Simulation summary

| crystal | symmetry | system | method | remark | top optical phonon [cm-1] |
|---|---|---|---|---|---|
| Co4Si | I4/m | -0.5% uniaxial strain along [001] | MACE-MPA-0 (machine-learned potential) | without LO-TO splitting | 268 |